{"formula": "ordered GeS0.25Se0.25Te0.5", "case": "free-standing 2D crystal, biaxial strain ε∥ = +1.6%", "xc": "rev-vdW-DF2", "E_strained − E_unstrained [meV per atom]": 3.566, "mean in-plane stress (σxx + σyy)/2 (negative in compression) [N/m]": 1.584}
{"formula": "alpha-ZrSi", "case": "[010], [100] shear strain component = +3.38%", "xc": "PET-OMat-S (machine-learned potential)", "E_strained − E_unstrained [meV per atom]": 8.437, "shearing stress (τ) [GPa]": 4.525}
{"formula": "ordered Cs2Hf0.5Zr0.5I6", "sg": "R-3m, No. 166", "case": "+2% biaxial strain in (10-10), no Poisson relaxation", "xc": "DFT-PBEsol", "E_strained − E_unstrained [meV per atom]": 2.500, "mean in-plane normal stress in the tension-positive convention [GPa]": 0.433}
{"formula": "BiNaRb2Cl6", "sg": "P4/mmm, No. 123", "case": "-1% equibiaxial strain in (001)", "xc": "PET-OMAD-S+D3(BJ) (machine-learned potential)", "E_strained − E_unstrained [meV per atom]": 1.411, "mean in-plane normal stress in the tension-positive convention [GPa]": -0.759}